Formula  Space group  System  Functional  Result
AgMnCl3  #221  -  r²SCAN+U  magnetic moment per atom 0.00 μ_B/atom
CrO3  #40  -  PBE  magnetic moment per atom 0.00 μ_B/atom
Hf2Os2Ir4B  P4/mmm  -  r2SCAN  V/N 14.5 Å3/atom
Tl2PuBr6  #162  -  r²SCAN+rVV10  V/N 38.3 Å3/atom
CdNiO2  #166  start: HSE06  spin-polarised G₀W₀@HSE06 (with PBE+U's spin-orbit coupling added)  G0W0(HSE06) quasiparticle gap including SOC 2.35 eV; CBM spin splitting (G0W0+SOC, HSE06 starting point) 0.00 eV; HSE06+G0W0+SOC energy of the lowest empty d level relative to the conduction band minimum 2.28 eV
ScCrO4  #88  -  r2SCAN  volumetric mass density 4.30 g/cm3; atomization energy per atom 5.83 eV atom⁻¹; D(E_F) 0.09 per eV per atom
Gd2O2Br  #139  -  r²SCAN+rVV10  site magnetic moment (max.) 6.94 Bohr magnetons; μ_0M 0.00 T; energy gain of the FM state over the most stable alternative spin configuration -14.2 meV per magnetic atom
Cs2HgGePo4  I-42m  -  r²SCAN+rVV10  volumetric mass density 7.13 g/cm3; atomization energy per atom 2.52 eV atom⁻¹
MgPH2Br  #17  -  G₀W₀@r²SCAN, before the exciton  computed E_g (G0W0, no excitonic correction) 5.67 eV
Na6Pt3H10  Fmmm  -  r2SCAN  volumetric mass density 4.68 g/cm3; energy above the convex hull of competing phases 7 meV/atom; atomization energy per atom 2.89 eV atom⁻¹
LiHB2O4  Pc  -  HSE06  computed VBM–CBM gap 8.72 eV
BaFeAlH6  P312  -  r2SCAN  volumetric mass density 4.07 g/cm3; energy above the convex hull of competing phases 60 meV/atom; atomization energy per atom 2.99 eV atom⁻¹; D(E_F) 0.18 per eV per atom
FeRuF6  #150  -  r²SCAN+rVV10  volumetric mass density 4.75 g/cm3; energy above the convex hull of competing phases 51 meV/atom; atomization energy per atom 4.32 eV atom⁻¹
TiVBr2Cl2  #13  -  r²SCAN+rVV10  V/N 23.4 Å3/atom
TiVCl6  Pnn2  -  PBE  computed VBM–CBM gap 0.10 eV
Ca3As4  Fdd2  -  G₀W₀@r²SCAN  minimum over k of E_c(k) − E_v(k) in r2SCAN-based G0W0 1.51 eV; E_g,dir − E_g (G0W0 on r2SCAN) 0.29 eV